Simulation summary

crystal, system, functional, remark, result
acac transfer from adsorbed Al(acac)(CH3) to the Al/Sc-terminated Al3Sc(111) surface to leave adsorbed Al(CH3), acac: acetylacetonate, r2SCAN+rVV10//rev-vdW-DF2, this method puts whole depositions too far uphill, ΔrE for separately adsorbed species 0.09 eV
the reaction CH3CH(CH3)NC(CH3)NC(CH2)CH3* → CH3CH(CH3)NC(CH3)N* + CH3CCH2* on Al-terminated θ-CuAl2(001), -, r2SCAN+rVV10//rev-vdW-DF2, not checked against measurements, ΔrE for separately adsorbed species -1.24 eV
clean (110) surface of tungsten, "reaction Hf(NMe2)4 → C8H23HfN4* + H* (by C-H scission; Hf(NMe2)4 = tetrakis(dimethylamido)hafnium) at a full inhibitor layer of trimethoxy(propyl)silane (bound by Si(nPr)(OMe)3 → SiC5H13O2* + CH2O* + ½ H2; 2.0 per nm²), slab cell with a surface area of 1.48 nm²", rev-vdW-DF2//r2SCAN+rVV10, "not checked against measurements; the inhibitors move aside, over an unknown barrier", reaction energy from the separated reactants to the adsorbed products 0.01 eV
OH* → H* + O* on O-precovered Ru(0001) (11.8 O atoms/nm²), lateral cell area: 1.02 nm², RPBE//rev-vdW-DF2, not checked against measurements, ΔrE for separately adsorbed species 0.55 eV
AlF + H → Al + HF (all species adsorbed on Ir(111)), -, r2SCAN+rVV10//rev-vdW-DF2, this method puts whole depositions too far uphill, ΔrE for separately adsorbed species 2.66 eV
the reaction PF* → F* + P* on Si-terminated PtSi(011) (axes b < a < c), -, rev-vdW-DF2, not checked against measurements, ΔrE for separately adsorbed species -1.31 eV
CH3CH(a) → CH3C(a) + H(a) on NiSi(111)-Ni/Si, -, r2SCAN+rVV10//rev-vdW-DF2, not checked against measurements, ΔrE for separately adsorbed species -0.01 eV
"Cu2O(100) with bridging OH at an areal density of 5.6/nm², standing in for copper's native oxide", "reaction O-H* + RuCpEt(CO)2 → O-Ru(C5H5)(CO)2* + C2H6 (RuCpEt(CO)2 = dicarbonyl(cyclopentadienyl)(ethyl)ruthenium), slab cell with a surface area of 1.43 nm²", r2SCAN+rVV10, not checked against measurements, reaction energy from the separated reactants to the adsorbed products -0.83 eV; ΔEr for non-interacting reactants going to non-interacting products -0.68 eV; by-product desorption energy 0.15 eV
amorphous HfO2 surface with an OH density of 6.7 nm⁻², "reaction O-H* + RuCpEt(CO)2 → O-RuEt(CO)2* + CpH (RuCpEt(CO)2 = dicarbonyl(cyclopentadienyl)(ethyl)ruthenium), slab cell with a surface area of 1.19 nm²", rev-vdW-DF2//r2SCAN+rVV10, not checked against measurements; one patch of a glass that a learned potential made, "reaction energy from the separated reactants to the adsorbed products -0.10 eV; ΔEr for non-interacting reactants going to non-interacting products 0.40 eV; ΔE_rxn (separated reactants → separated products, surface annealed) 0.23 eV; by-product desorption energy 0.50 eV"
surface decomposition of SiHI3* to SiHI2* + I* on the Si termination of NiSi2(111), -, rev-vdW-DF2, not checked against measurements, ΔrE for separately adsorbed species -1.16 eV
reaction Mo((CH3)3CN)2(N(CH3)2)* → Mo((CH3)3CN)2* + N(CH3)2* on Mo/N-terminated β-Mo2N(001), -, r2SCAN+rVV10//rev-vdW-DF2, this method puts whole depositions too far uphill; the program warned about an electronic state, ΔrE for separately adsorbed species -0.11 eV
reaction ZrI4* + SiCl3* → ZrI3* + SiCl3I* on Si-terminated ZrSi2(021) (axes c < a < b), -, rev-vdW-DF2, this method puts whole depositions too far uphill, ΔrE for separately adsorbed species 0.85 eV
amorphous TiO2 surface with an OH density of 4.1 nm⁻², "reaction MoCl5 → MoCl4* + Cl* at a full inhibitor layer of butylphosphonic acid (bound by BuPO3H2 + OH* → PC4H10O3* + H2O; 3.4 per nm²), less one molecule per cell,, slab cell with a surface area of 1.46 nm²", optB88-vdW//r2SCAN+rVV10, not checked against measurements; one patch of a glass that a learned potential made; the reference layer relaxed to a lower form, reaction energy from the separated reactants to the adsorbed products -0.77 eV
"alpha-cristobalite SiO2 (101) surface, single silanol coverage 4.9 /nm²", "reaction O-Hf(NEtMe)3* + H2Se → O-Hf(NEtMe)2(SeH)* + HNEtMe (co-reactant's ligand exchange; following O-H* + Hf(NEtMe)4 → O-Hf(NEtMe)3* + HNEtMe; the grafted Hf is bonded to one O and one OH of the surface), lateral cell area of 1.63 nm²", r2SCAN+rVV10, not checked against measurements; other bonds change too, "energy change on going from the separated reactants to the separated products -1.18 eV; product-complex energy relative to the separated reactants (products adsorbed, not yet desorbed) -0.64 eV"
Re(0001) with 3.8 Cl/nm² on the terrace, "etch step *ReCl4 + *Cl → ReCl5(g) (the Re is an adatom, and takes Cl from the terrace), A = 1.05 nm² per surface cell", RPBE//r2SCAN+rVV10, not checked against measurements; the open-shell product is less sure, energy change of reaction through to fully separated products 2.91 eV; E_des of the gaseous product 2.74 eV
Si(100)-(2×1):Br with one Br on each dimer atom, "etch step (*Si)2SiBr2 → the surface without it + SiBr2(g) (SiBr2 leaving; once the site has reacted with 1 HBr), A = 1.18 nm² per surface cell", HSE06-D3(BJ)//r2SCAN+rVV10, r2SCAN+rVV10 missed its lab check on desorption; includes the strain of a crowded layer, energy change of reaction through to fully separated products 2.72 eV; E_des of the gaseous product 0.85 eV
surface decomposition of SiCl2I2* to SiClI2* + Cl* on the Si termination of TaSi2(10-12), -, r2SCAN+rVV10//rev-vdW-DF2, not checked against measurements, ΔrE for separately adsorbed species -1.41 eV
Si52N56H16 model of Si-rich a-SiN:H with 13% hydrogen content, "reaction Si-N + HF → Si-F + H-N of one molecule with one Si-N bond, lowest obtained in a survey of bonds of the same type", r2SCAN on r2SCAN+rVV10 geometries, the same calculation in r2SCAN+rVV10 missed its lab check on reaction energies; the glass is a bond-switching model, "energy of reaction from the separated gas molecule and glass, negative when energetically favored -1.75 eV"
HCOOH* → CHOH* + O* on Co(0001), -, RPBE//rev-vdW-DF2, not checked against measurements, ΔrE for separately adsorbed species 0.30 eV
"amorphous SiO2 (OH/Si = 1/6, modeled as Si36O75H6)", "reaction Si-O + NH3 → Si-NH2 + H-O of one molecule with one Si-O bond, single 1.63 Å bond picked for low TS energy, attacked Si 4-fold coordinated by O, leaving O 2-fold coordinated by Si, bond angle at that O 138°", rev-vdW-DF2 on r2SCAN+rVV10 geometries, the same calculation in r2SCAN+rVV10 missed its lab check on reaction energies; the glass is a bond-switching model, "energy of reaction from the separated gas molecule and glass, negative when energetically favored 0.11 eV"
the reaction cyclo[CH(SiH)CHCHCHCH]* → cyclo[CH(Si)CHCHCHCH]* + H* on Si-terminated Mo3Si(110), -, optB88-vdW//rev-vdW-DF2, not checked against measurements, ΔrE for separately adsorbed species 0.28 eV
"native cobalt oxide, modelled as wurtzite CoO(0001) with 5.7 bridging OH/nm²", "reaction EtOH → OEt* + H* (by O-H scission; EtOH = ethanol), slab cell with a surface area of 1.40 nm²", rev-vdW-DF2//r2SCAN+rVV10, not checked against measurements; this method nearly closes the oxide's gap, reaction energy from the separated reactants to the adsorbed products -1.27 eV
elementary step *AlH → *Al + *H on Cu(111), -, RPBE//rev-vdW-DF2, this method puts whole depositions too far uphill, ΔrE for separately adsorbed species 0.40 eV
H loss from cyclic CCCHCHCHCH* to cyclic CCCCHCHCH* and adsorbed H on Al-terminated RuAl(100), -, RPBE//rev-vdW-DF2, not checked against measurements, ΔrE for separately adsorbed species 0.93 eV